NiV2Te2O10 in P-1, (101) surface, ending in half a plane of Te over O, from the bulk band edges by r2SCAN+U => CBM depth below vacuum 4.75 eV
Ba<sub>3</sub>(AsO<sub>4</sub>)<sub>2</sub> in R-3m, #166, fluorine incorporated on the oxygen sublattice, site 6c at 0 0 0.33 by r2SCAN with HSE06 band edges => emission bandwidth at room temperature for hole capture by a center of charge -1 0.74 eV
TmCoGa5 in P4/mmm, (100) surface, ending in half a plane of Ga over TmCoGa2 by r2SCAN meta-GGA => vertical relaxation of surface gallium (negative towards the centre of the slab) -0.01 Å
Sm<sub>2</sub>Ta<sub>2</sub>O<sub>7</sub>Cl<sub>2</sub> in C2/m, #12, (100) slab, terminated by Cl (out of OCl), with Sm, O (out of OCl) and O beneath by r2SCAN meta-GGA (remark: 4f levels left out) => tensile surface stress τ averaged over in-plane directions 1.0 N/m
Sr<sub>3</sub>BN<sub>3</sub> in P4/mmm, #123, strontium self-interstitial, in the growth that favours it most by r2SCAN with HSE06 band edges (remark: further charges may be stable) => E<sub>form</sub> at the VBM (q = +2) 2.50 eV, E<sub>form</sub> at the VBM (q = +1) 3.78 eV, E<sub>form</sub> at the VBM (q = 0) 5.09 eV
Cu<sub>3</sub>P<sub>4</sub>S<sub>3</sub>Br<sub>3</sub> in Pnma, #62, selenium incorporated on the bromine sublattice, site 8d at 0.2 0.05 0.84, in equilibrium with the phases into which the crystal would decompose by r2SCAN with HSE06 band edges (remark: further charges may be stable) => formation energy (E<sub>F</sub> = E<sub>g</sub>/2) 0.81 eV
α-Al<sub>2</sub>O<sub>3</sub>, (01-12) slab, O-terminated, with Al beneath by r2SCAN meta-GGA => γ<sub>surf</sub> 1.94 J/m2 [experiment: Al2O3 (R-3c): mean surface energy 1 J/m² (from equilibrium with liquid nickel, sessile drop)]
ZnTiF<sub>6</sub> in R-3, #148, missing zinc atom by HSE06 hybrid DFT => (0/2-) thermodynamic transition level above the valence band edge 1.70 eV, (0/2-) thermodynamic transition level below the conduction band edge 4.84 eV
Sr<sub>4</sub>ZrTi<sub>3</sub>O<sub>12</sub> in P4/mmm, #123, (001) slab, SrO-terminated, with TiO<sub>2</sub>, SrO, TiO<sub>2</sub>, SrO and TiO<sub>2</sub> beneath, from the bulk band edges by r2SCAN meta-GGA => ionisation energy 3.80 eV
Hf2MoO6 in P-1, (01-1) surface, ending in O over O and Hf2MoO2 by r2SCAN+U => local moment on the molybdenum atoms nearest the surface 1.10 μB
chekhovichite (Bi<sub>2</sub>Te<sub>2</sub>O<sub>5</sub>(TeO<sub>3</sub>)<sub>2</sub>), missing oxygen atom, site 4e at 0.06 0.65 0.34 by r2SCAN with HSE06 band edges => (2+/0) thermodynamic transition level above the valence band edge 2.12 eV, (2+/0) thermodynamic transition level below the conduction band edge 1.94 eV, (0/2-) thermodynamic transition level above the valence band edge 2.50 eV, (0/2-) thermodynamic transition level below the conduction band edge 1.57 eV
EuAl<sub>2</sub>Ge in Pnma, #62, (100) slab, Ge-terminated, with EuAl beneath by r2SCAN meta-GGA => tensile surface stress τ averaged over in-plane directions 1.7 N/m
K2Na4Be2O5 in P42/mnm, interstitial Be, in the growth that favours it most by r2SCAN with HSE06 band edges (remark: further charges may be stable) => formation energy (E<sub>F</sub> = E<sub>g</sub>/2) 2.33 eV
ferroelectric LiNbO<sub>3</sub>, gallium incorporated on the lithium sublattice by r2SCAN with HSE06 band edges (remark: further charges may be stable) => zero-phonon line for hole capture in charge state +1 4.43 eV, Franck–Condon relaxation energy on hole trapping by the +1 charge state 0.64 eV, average phonon energy ⟨ħω⟩ for hole trapping at a defect of charge +1 84 meV, lower bound on the electron–phonon coupling strength (Huang–Rhys S) for hole capture at defect charge +1 7.6, classical hole capture barrier (q = +1) 5.66 eV, PL peak position for radiative hole capture by the +1 charge state 3.79 eV
zinc-blende SiGe in F-43m, vacancy of Ge next to a vacancy of Si, an ordered alloy by HSE06 hybrid DFT (remark: v_Ge–v_Si(0) can rearrange into a lower defect; v_Ge–v_Si can rearrange into a lower defect) => (+/0) thermodynamic transition level above the valence band edge 0.10 eV, (+/0) thermodynamic transition level below the conduction band edge 1.00 eV, (0/-) thermodynamic transition level above the valence band edge 0.37 eV, (0/-) thermodynamic transition level below the conduction band edge 0.72 eV
MgCdSi<sub>2</sub>P<sub>4</sub> in I-4, #82, (101) slab, terminated by half a layer of P, with Cd beneath, from the bulk band edges by r2SCAN meta-GGA => ionisation energy 5.31 eV
KCaBe2(BO3)2F in P-31c, (11-20) surface, ending in O over O and O, from the bulk band edges by r2SCAN meta-GGA => ionisation energy 7.78 eV
VW<sub>2</sub>Al in Ama2, #40, (100) slab, terminated by half a layer of W, with VWAl beneath by r2SCAN meta-GGA => tensile surface stress τ averaged over in-plane directions 0.9 N/m
Ba<sub>4</sub>Sn<sub>3</sub>O<sub>10</sub> in Cmce, #64, (001) slab, terminated by half a layer of O, with O beneath by r2SCAN meta-GGA => γ<sub>surf</sub> 0.85 J/m2
CoP in Pnma, #62, (001) slab, P-terminated, with Co beneath by r2SCAN meta-GGA => E<sub>vac</sub> − E<sub>F</sub> 5.12 eV
antiperovskite Sr<sub>3</sub>GeO in Pnma, #62, (100) slab, terminated by 2 Sr, with Ge beneath, from the bulk band edges by r2SCAN+rVV10 => ionisation energy 1.86 eV
Ba3Sn2O7 in I4/mmm, Ba and Sn on each other's sites, charge: 0 by r2SCAN meta-GGA => formation energy of a close antisite pair 6.70 eV
BaMg2(PO4)2 in R-3, (01-12) surface, ending in O over Mg, O and O by r2SCAN meta-GGA => computed band gap at the surface 4.99 eV
CsLiSO<sub>4</sub> in Pnma, #62, lithium self-interstitial by r2SCAN with HSE06 band edges (remark: further charges may be stable; The perfect crystal gains by a distortion that a defect or a carrier set off in another calculation, so it is probably unstable at 0 K, and these numbers are for the undistorted form) => (+/0) thermodynamic transition level above the valence band edge 5.65 eV, (+/0) thermodynamic transition level below the conduction band edge 1.47 eV